{"formula": "Y2CuTe", "sg": "Cmcm", "case": "(010) surface, 11.2 Å film", "xc": "WC", "density of states within about 0.2 eV of the Fermi energy [states/eV per atom]": 0.740}
{"formula": "tetragonal CoZrSi (1 0 0) surface", "sg": "P4/nmm", "case": "t_film = 5.6 Å", "xc": "v2-sregTM", "density of states within about 0.2 eV of the Fermi energy [states/eV per atom]": 0.856}
{"formula": "Co4FeGe", "case": "(100)-oriented film, thickness ≈ 15 Å, indices referred to the ordered cell, Ni substituted for the outermost Co", "xc": "DFT-r2SCAN", "density of states within about 0.2 eV of the Fermi energy [states/eV per atom]": 0.816, "spin polarization near EF [%]": -58.58, "maximum site-projected spin moment [μ_B]": 2.972}
{"formula": "RhNi4Cu4", "sg": "I4/mmm", "case": "(001) surface, 7.0 Å film", "xc": "DFT-PBEsol", "density of states within about 0.2 eV of the Fermi energy [states/eV per atom]": 1.332, "maximum site-projected spin moment [μ_B]": 0.356}
{"formula": "trigonal AlAu6La2", "sg": "P-3m1", "xc": "DFT-r2SCAN", "density of states within about 0.2 eV of the Fermi energy [states/eV per atom]": 0.410}
{"formula": "Ti3MoCo2Si3", "sg": "Amm2", "case": "(010) surface, 21.5 Å film", "xc": "optPBE-vdW", "density of states within about 0.2 eV of the Fermi energy [states/eV per atom]": 0.696}
{"formula": "tetragonal PtTa8", "sg": "I4/mmm", "xc": "DFT-PBEsol", "density of states within about 0.2 eV of the Fermi energy [states/eV per atom]": 0.709, "modulus of rigidity (Hill average) [GPa]": 82.27, "E_Hill [GPa]": 219.7, "C11 [GPa]": 326.6, "C12 [GPa]": 174.2, "C13 [GPa]": 173.9}
{"formula": "trigonal Ga2Pd2ScLa", "sg": "P-3m1", "xc": "mBEEF", "density of states within about 0.2 eV of the Fermi energy [states/eV per atom]": 0.716}
{"formula": "Li2InSbSe4", "sg": "I-4m2", "xc": "DFT-r2SCAN", "density of states within about 0.2 eV of the Fermi energy [states/eV per atom]": 0.079}
{"formula": "monoclinic AuPd5", "sg": "C2/m", "xc": "mBEEF", "density of states within about 0.2 eV of the Fermi energy [states/eV per atom]": 1.673}
{"formula": "cubic GaRuMnTa", "sg": "F-43m", "xc": "DFT-HSE06", "density of states within about 0.2 eV of the Fermi energy [states/eV per atom]": 0.433, "spin polarization near EF [%]": -99.65, "maximum site-projected spin moment [μ_B]": 1.758}
{"formula": "MgNi4P2", "sg": "R-3m", "xc": "DFT-HSE06", "density of states within about 0.2 eV of the Fermi energy [states/eV per atom]": 0.419}
{"formula": "MoRh2Al", "sg": "P4/mmm", "case": "(110) surface, 6.0 Å film", "xc": "r2SCAN+D3(BJ)+SOC", "density of states within about 0.2 eV of the Fermi energy [states/eV per atom]": 0.823}
{"formula": "tetragonal Ga2Rh2Sr", "sg": "P4/nmm", "xc": "HLE17", "density of states within about 0.2 eV of the Fermi energy [states/eV per atom]": 0.377}
{"formula": "AuAg8", "case": "(110) film, about 12 Å thick ({100} on the underlying cubic axes), with Cu for the outermost Ag", "xc": "DFT-PBEsol", "density of states within about 0.2 eV of the Fermi energy [states/eV per atom]": 0.313}
{"formula": "V3Fe2", "sg": "P4/mmm", "case": "(101) surface, 11.2 Å film", "xc": "DFT-PBEsol", "remark": "doubtful", "density of states within about 0.2 eV of the Fermi energy [states/eV per atom]": 1.171, "maximum site-projected spin moment [μ_B]": 0.867}
{"formula": "monoclinic GaNiPt (1 0 0) surface", "sg": "C2/m", "case": "t_film = 12.0 Å", "xc": "DFT-r2SCAN", "density of states within about 0.2 eV of the Fermi energy [states/eV per atom]": 0.616}
{"formula": "tetragonal CrCuBaAs2 (1 0 0) surface", "sg": "I-4m2", "case": "t_film = 8.1 Å", "xc": "DFT (LDA)", "density of states within about 0.2 eV of the Fermi energy [states/eV per atom]": 0.492, "spin polarization near EF [%]": 66.08, "maximum site-projected spin moment [μ_B]": 2.730}
{"formula": "hexagonal Ga4MgSr (11-20) surface", "sg": "P6/mmm", "case": "t_film = 9.1 Å", "xc": "DFT-PBEsol", "remark": "doubtful", "density of states within about 0.2 eV of the Fermi energy [states/eV per atom]": 0.442}
{"formula": "tetragonal GaRh2CaGe (1 0 0) surface", "sg": "I4mm", "case": "t_film = 8.3 Å", "xc": "SG4", "density of states within about 0.2 eV of the Fermi energy [states/eV per atom]": 0.585}
{"formula": "monoclinic ordered In0.75Ga0.25As0.5Sb0.5 (1 0 0) surface", "sg": "C2/m", "case": "t_film = 13.4 Å", "xc": "DFT-r2SCAN", "density of states within about 0.2 eV of the Fermi energy [states/eV per atom]": 0.323}
{"formula": "orthorhombic Zn2MnN3 (1 0 0) surface", "sg": "Cmc2_1", "case": "t_film = 9.4 Å", "xc": "DFT-PBEsol", "remark": "not the ground state", "density of states within about 0.2 eV of the Fermi energy [states/eV per atom]": 0.296, "spin polarization near EF [%]": -26.01, "maximum site-projected spin moment [μ_B]": 1.356}
{"formula": "cubic cadmium oxide (0 0 1) surface", "sg": "Fm-3m", "case": "t_film = 16.5 Å", "xc": "SOGGA", "density of states within about 0.2 eV of the Fermi energy [states/eV per atom]": 0.220}
{"formula": "Ti4Mo3", "sg": "Cm", "case": "(010) surface, 4.7 Å film", "xc": "DFT-HSE06", "density of states within about 0.2 eV of the Fermi energy [states/eV per atom]": 0.785}